{"compound": "Ag2ZnSnS4", "space_group": "I-42m", "method": "r²SCAN with spin–orbit coupling", "remark": "The undoped crystal's own electrons and holes change the coefficient by 10 μV/K or more up to 10¹⁸ per cm³ at 600 K and up to 10¹⁹ at 900 K, and the second set's often at heavier doping and lower temperature too. Those values, of which some even have their sign reversed, hang on the gap, and on giving electrons and holes the same relaxation time. r2SCAN usually makes a gap too narrow. HSE06 gives these bands a gap of 1.34 eV", "intrinsic carrier concentration at 600 K [cm⁻³]": 5e+16, "intrinsic carrier concentration at 900 K [cm⁻³]": 9.3e+17}
{"compound": "WO3", "space_group": "Pbcm", "method": "r²SCAN with spin–orbit coupling", "intrinsic carrier concentration at 900 K [cm⁻³]": 1e+16}